{"formula": "rhombohedral PdNi", "sg": "R-3m", "xc": "r2SCAN meta-GGA", "total magnetic moment per atom [μB/atom]": 0.57}
{"formula": "CsCl-type TiCu", "case": "started as P4/mmm", "xc": "DFT (PBEsol)", "total magnetic moment per atom [μB/atom]": 0.00}